Task: estimate the r2SCAN+U result for Gd15MgTi15SiO48 (P1).
Answer: total magnetic moment per atom 1.1 Bohr magnetons per atom

Task: estimate the DFT-r2SCAN result for Ag8AuSc7(SeO4)16 (C2/m).
Answer: total magnetic moment per atom 0.0 Bohr magnetons per atom

Q: What does DFT-r2SCAN give for AgCuI2 (I-42d)?
A: The total magnetic moment per atom is 0.0 Bohr magnetons per atom.

Q: What does r2SCAN+rVV10 give for RbY7Te20 (C2/c)?
A: The total magnetic moment per atom is 0.0 Bohr magnetons per atom.

Task: estimate the DFT-r2SCAN result for MgCd2ZnS4 (I-42m).
Answer: total magnetic moment per atom 0.0 Bohr magnetons per atom

Q: What does r2SCAN+rVV10 give for K3SbS4 (Cmc21)?
A: The total magnetic moment per atom is 0.0 Bohr magnetons per atom.

Q: What does DFT-r2SCAN give for ordered Hf0.5Zr0.5O2 (P2_1/c)?
A: The total magnetic moment per atom is 0.0 Bohr magnetons per atom.

Q: What does DFT-r2SCAN give for Ca2Ta(PO4)3 (Fddd)?
A: The total magnetic moment per atom is 0.0 Bohr magnetons per atom.

Task: estimate the DFT-r2SCAN result for CeSi2 (I4_1/amd) (remark: the magnetic order is undecided).
Answer: total magnetic moment per atom 0.3 Bohr magnetons per atom

Q: What does r2SCAN+rVV10 give for Cs6Ga13Ge13As8 (F-43m)?
A: The total magnetic moment per atom is 0.0 Bohr magnetons per atom.

Q: What does r2SCAN+rVV10 give for Cd3Te2Cl2 (C2/c)?
A: The total magnetic moment per atom is 0.0 Bohr magnetons per atom.

Task: estimate the DFT-r2SCAN result for Zn16Ge16AsN31 (P1).
Answer: total magnetic moment per atom 0.0 Bohr magnetons per atom

Task: estimate the HSE06+D3 result for GaTeCl (Pca21).
Answer: total magnetic moment per atom 0.0 Bohr magnetons per atom

Q: What does DFT-r2SCAN give for Ca4SnO2 (Pnma) (remark: the magnetic order is undecided)?
A: The total magnetic moment per atom is 0.1 Bohr magnetons per atom.

Task: estimate the DFT-r2SCAN result for GdCuAuGe24Si32P5 (P1) (remark: the magnetic order is undecided).
Answer: total magnetic moment per atom 0.1 Bohr magnetons per atom

Q: What does DFT-r2SCAN give for Sc3TiC2 (R-3m)?
A: The total magnetic moment per atom is 0.0 Bohr magnetons per atom.

Q: What does DFT-r2SCAN give for ScAg3Hg4 (Im-3m)?
A: The total magnetic moment per atom is 0.0 Bohr magnetons per atom.

Q: What does r2SCAN+rVV10 give for Mg18GeSe6S13 (R3)?
A: The total magnetic moment per atom is 0.0 Bohr magnetons per atom.

Task: estimate the DFT-r2SCAN result for Ni3CuGa3Al (R3).
Answer: total magnetic moment per atom 0.0 Bohr magnetons per atom

Task: estimate the r2SCAN+rVV10 result for Nb5Pb2Te2 (I4/mmm).
Answer: total magnetic moment per atom 0.0 Bohr magnetons per atom

Task: estimate the DFT-r2SCAN result for LiVO3 (Pnma).
Answer: total magnetic moment per atom 0.0 Bohr magnetons per atom

Task: estimate the DFT-r2SCAN result for SrRu2O4 (P2_1/m) (remark: the magnetic order is undecided).
Answer: total magnetic moment per atom 0.3 Bohr magnetons per atom

Q: What does DFT-r2SCAN give for KNaTa2O6 (R3m)?
A: The total magnetic moment per atom is 0.0 Bohr magnetons per atom.

Q: What does DFT-r2SCAN give for NiSb2 (Pnnm)?
A: The total magnetic moment per atom is 0.0 Bohr magnetons per atom.

Task: estimate the DFT-r2SCAN result for ScCu4As2 (P4_2/mnm).
Answer: total magnetic moment per atom 0.0 Bohr magnetons per atom

Q: What does r2SCAN+rVV10 give for LiSrAs (P63/mmc)?
A: The total magnetic moment per atom is 0.0 Bohr magnetons per atom.

Task: estimate the DFT-r2SCAN result for Hf11ZrNi12 (Imm2).
Answer: total magnetic moment per atom 0.0 Bohr magnetons per atom

Q: What does r2SCAN+rVV10 give for Cs5AgI4 (P4/m)?
A: The total magnetic moment per atom is 0.0 Bohr magnetons per atom.

Task: estimate the DFT-r2SCAN result for WMo2C3 (P-6m2).
Answer: total magnetic moment per atom 0.0 Bohr magnetons per atom

Task: estimate the HSEsol result for CsGeOF (Pna2_1).
Answer: total magnetic moment per atom 0.0 Bohr magnetons per atom

Task: estimate the DFT-r2SCAN result for W3B (Cmcm).
Answer: total magnetic moment per atom 0.0 Bohr magnetons per atom

Task: estimate the DFT-r2SCAN result for SnTa2O6 (P31m).
Answer: total magnetic moment per atom 0.0 Bohr magnetons per atom